First-principles data

largely disordered LaMo/amorphous Al2O3 interface, with 7 O/nm² at the interface | DFT-r2SCAN (remark: a learned potential made the glass) | work function of the parted electrode: 2.765 eV
Pd3Ti/amorphous ZrO2 interface | DFT-r2SCAN (remark: a learned potential made the glass) | work function of the parted electrode: 4.262 eV | unrelaxed work of separation: 1.870 J/m²
Sr3Ti/amorphous HfO2 interface | DFT-r2SCAN (remark: a learned potential made the glass) | work function of the parted electrode: 2.685 eV
Ti3Ta/amorphous ZrO2 interface | DFT-r2SCAN (remark: a learned potential made the glass) | work function of the parted electrode: 3.686 eV | unrelaxed work of separation: 4.512 J/m²
crystalline HfC on amorphous HfSiO4 with 7 O/nm² between them | DFT-r2SCAN (remark: a learned potential made the glass) | work function of the parted electrode: 4.673 eV
crystalline Zr3Tc/amorphous Al2O3 interface, with 4.5 O/nm² at the interface | DFT-r2SCAN (remark: a learned potential made the glass) | work function of the parted electrode: 3.379 eV | unrelaxed work of separation: 3.033 J/m²
crystalline Cr3Mo/amorphous HfO2 interface, with 2 O/nm² at the interface | DFT-r2SCAN (remark: a learned potential made the glass) | work function of the parted electrode: 4.823 eV | unrelaxed work of separation: 2.727 J/m²
Ti3Be/amorphous Al2O3 interface | DFT-r2SCAN (remark: a learned potential made the glass) | work function of the parted electrode: 3.569 eV | unrelaxed work of separation: 3.977 J/m²
crystalline CdTi/amorphous Al2O3 interface, with 2 O/nm² at the interface | DFT-r2SCAN (remark: a learned potential made the glass) | work function of the parted electrode: 4.137 eV | unrelaxed work of separation: 2.805 J/m²
largely disordered AuCr on amorphous HfO2 with 2 O/nm² between them | DFT-r2SCAN (remark: a learned potential made the glass) | work function of the parted electrode: 4.719 eV | unrelaxed work of separation: 2.474 J/m²
largely disordered Hf3Pt/amorphous ZrO2 interface | DFT-r2SCAN (remark: a learned potential made the glass) | work function of the parted electrode: 3.644 eV | unrelaxed work of separation: 4.575 J/m²
GaRe/amorphous Al2O3 interface | DFT-r2SCAN (remark: a learned potential made the glass) | work function of the parted electrode: 4.379 eV | unrelaxed work of separation: 0.716 J/m²
crystalline Nb3Mo/amorphous HfO2 interface, with 4.5 O/nm² at the interface | DFT-r2SCAN (remark: a learned potential made the glass) | work function of the parted electrode: 4.869 eV | unrelaxed work of separation: 3.166 J/m²
crystalline PtW/amorphous ZrO2 interface | DFT-r2SCAN (remark: a learned potential made the glass) | work function of the parted electrode: 4.984 eV | unrelaxed work of separation: 2.823 J/m²
Ir3W/amorphous Al2O3 interface | DFT-r2SCAN (remark: a learned potential made the glass) | work function of the parted electrode: 4.939 eV | unrelaxed work of separation: 1.900 J/m²
crystalline Mo3TiN4/amorphous Al2O3 interface, with 2 O/nm² at the interface | DFT-r2SCAN (remark: a learned potential made the glass) | work function of the parted electrode: 4.608 eV | unrelaxed work of separation: 2.438 J/m²
largely disordered Au3Nb on amorphous Al2O3 with 7 O/nm² between them | DFT-r2SCAN (remark: a learned potential made the glass) | work function of the parted electrode: 5.463 eV
largely disordered Ti3Pb/amorphous HfO2 interface | DFT-r2SCAN (remark: a learned potential made the glass) | work function of the parted electrode: 3.656 eV | unrelaxed work of separation: 3.259 J/m²
crystalline Ti3MoC4 on amorphous HfO2 with 2 O/nm² between them | DFT-r2SCAN (remark: a learned potential made the glass) | work function of the parted electrode: 5.335 eV | unrelaxed work of separation: 3.228 J/m²
Mo/amorphous HfSiO4 interface | DFT-r2SCAN (remark: a learned potential made the glass) | work function of the parted electrode: 3.942 eV | unrelaxed work of separation: 1.586 J/m²
MoRh on amorphous HfO2 | DFT-r2SCAN (remark: a learned potential made the glass) | work function of the parted electrode: 4.313 eV | unrelaxed work of separation: 2.347 J/m²
crystalline Nb3W/amorphous HfSiO4 interface, with 7 O/nm² at the interface | DFT-r2SCAN (remark: a learned potential made the glass) | work function of the parted electrode: 4.978 eV | unrelaxed work of separation: 1.815 J/m²
crystalline HfTaN2 on amorphous HfO2 with 2 O/nm² between them | DFT-r2SCAN (remark: a learned potential made the glass) | work function of the parted electrode: 5.321 eV | unrelaxed work of separation: 2.297 J/m²
crystalline Ta3WN4/amorphous Al2O3 interface | DFT-r2SCAN (remark: a learned potential made the glass) | work function of the parted electrode: 4.882 eV | unrelaxed work of separation: 1.260 J/m²
crystalline Zr3NbC4/amorphous Al2O3 interface, with 2 O/nm² at the interface | DFT-r2SCAN (remark: a learned potential made the glass) | work function of the parted electrode: 4.451 eV | unrelaxed work of separation: 3.124 J/m²
crystalline Cr3Ir/amorphous Al2O3 interface, with 7 O/nm² at the interface | DFT-r2SCAN (remark: a learned potential made the glass) | work function of the parted electrode: 5.320 eV | unrelaxed work of separation: 1.255 J/m²
Ta3Lu/amorphous ZrO2 interface | DFT-r2SCAN (remark: a learned potential made the glass) | work function of the parted electrode: 3.401 eV | unrelaxed work of separation: 3.599 J/m²
crystalline Ta3WN4/amorphous HfO2 interface, with 2 O/nm² at the interface | DFT-r2SCAN (remark: a learned potential made the glass) | work function of the parted electrode: 5.875 eV | unrelaxed work of separation: 2.386 J/m²
crystalline HfTaC2/amorphous HfO2 interface | DFT-r2SCAN (remark: a learned potential made the glass) | work function of the parted electrode: 3.174 eV | unrelaxed work of separation: 2.042 J/m²
largely disordered CuY/amorphous HfSiO4 interface, with 4.5 O/nm² at the interface | DFT-r2SCAN (remark: a learned potential made the glass) | work function of the parted electrode: 2.998 eV
largely disordered AlSr/amorphous Al2O3 interface | DFT-r2SCAN (remark: a learned potential made the glass) | work function of the parted electrode: 2.698 eV | unrelaxed work of separation: 2.517 J/m²
crystalline Cd3Pd on amorphous HfO2 | DFT-r2SCAN (remark: a learned potential made the glass) | work function of the parted electrode: 4.051 eV | unrelaxed work of separation: 0.768 J/m²